Simulation summary

Task: estimate the DFT (r2SCAN) result for Ca₂RhSnGe (space group C2/m, monoclinic).
Answer: reflectance (λ = 450 nm) 44 %, reflectance (λ = 550 nm) 46 %, reflectance (λ = 633 nm) 49 % and reflectance (λ = 650 nm) 49 %

Q: What does DFT (r2SCAN) give for C15 LaAl₂?
A: The reflectance (λ = 450 nm) is 59 %, the reflectance (λ = 550 nm) is 63 %, the reflectance (λ = 633 nm) is 57 % and the reflectance (λ = 650 nm) is 58 %.

Task: estimate the DFT (r2SCAN) result for ScNi2In (space group Fm-3m).
Answer: reflectance (λ = 450 nm) 38 %, reflectance (λ = 550 nm) 52 %, reflectance (λ = 633 nm) 53 % and reflectance (λ = 650 nm) 54 %

Task: estimate the r²SCAN+rVV10 result for Sr₃Pd₂Bi₄ (space group C2/m, monoclinic).
Answer: reflectance (λ = 450 nm) 51 %, reflectance (λ = 550 nm) 48 %, reflectance (λ = 633 nm) 49 % and reflectance (λ = 650 nm) 49 %

Q: What does DFT (r2SCAN) give for Sr₂Au₁₅Sn₂ (space group R-3m, rhombohedral)?
A: The reflectance (λ = 450 nm) is 51 %, the reflectance (λ = 550 nm) is 58 %, the reflectance (λ = 633 nm) is 67 % and the reflectance (λ = 650 nm) is 68 %.

Task: estimate the r²SCAN+rVV10 result for tetradymite-type Hf2PTe2 (space group R-3m).
Answer: reflectance (λ = 450 nm) 41 %, reflectance (λ = 550 nm) 35 %, reflectance (λ = 633 nm) 32 % and reflectance (λ = 650 nm) 31 %

Q: What does DFT (r2SCAN) give for SrZnGa (space group C2/m, monoclinic)?
A: The reflectance (λ = 450 nm) is 51 %, the reflectance (λ = 550 nm) is 58 %, the reflectance (λ = 633 nm) is 55 % and the reflectance (λ = 650 nm) is 55 %.

Q: What does DFT (r2SCAN) give for La₂Nb₃Si₄ (space group P2₁/c, monoclinic)?
A: The reflectance (λ = 450 nm) is 48 %, the reflectance (λ = 550 nm) is 49 %, the reflectance (λ = 633 nm) is 49 % and the reflectance (λ = 650 nm) is 49 %.

Task: estimate the DFT (r2SCAN) result for Mg₂Ni₃Ir (space group R-3m, rhombohedral).
Answer: reflectance (λ = 450 nm) 61 %, reflectance (λ = 550 nm) 64 %, reflectance (λ = 633 nm) 66 % and reflectance (λ = 650 nm) 65 %

Q: What does r²SCAN+rVV10 give for YbPb₂P₂ (space group R-3m, rhombohedral)?
A: The reflectance (λ = 450 nm) is 41 %, the reflectance (λ = 550 nm) is 38 %, the reflectance (λ = 633 nm) is 40 % and the reflectance (λ = 650 nm) is 40 %.

Task: estimate the DFT (r2SCAN) result for Mg₄ZnIn₃ (space group P4/mmm, tetragonal).
Answer: reflectance (λ = 450 nm) 83 %, reflectance (λ = 550 nm) 85 %, reflectance (λ = 633 nm) 80 % and reflectance (λ = 650 nm) 79 %

Task: estimate the DFT (r2SCAN) result for La₂Rh₂Ir₅ (space group R-3m, rhombohedral).
Answer: reflectance (λ = 450 nm) 59 %, reflectance (λ = 550 nm) 65 %, reflectance (λ = 633 nm) 67 % and reflectance (λ = 650 nm) 67 %

Task: estimate the DFT (r2SCAN) result for PdAu₂Sn₆ (space group C2/m, monoclinic).
Answer: reflectance (λ = 450 nm) 70 %, reflectance (λ = 550 nm) 69 %, reflectance (λ = 633 nm) 67 % and reflectance (λ = 650 nm) 67 %

Task: estimate the DFT (r2SCAN) result for Zr₄CuSi₄ (space group C2/m, monoclinic).
Answer: reflectance (λ = 450 nm) 46 %, reflectance (λ = 550 nm) 50 %, reflectance (λ = 633 nm) 50 % and reflectance (λ = 650 nm) 51 %

Task: estimate the DFT (r2SCAN) result for CeNi5 (space group P6/mmm).
Answer: reflectance (λ = 450 nm) 60 %, reflectance (λ = 550 nm) 63 %, reflectance (λ = 633 nm) 64 % and reflectance (λ = 650 nm) 64 %

Task: estimate the DFT (r2SCAN) result for Pd₈AuSb₂ (space group C2/m, monoclinic).
Answer: reflectance (λ = 450 nm) 53 %, reflectance (λ = 550 nm) 56 %, reflectance (λ = 633 nm) 59 % and reflectance (λ = 650 nm) 60 %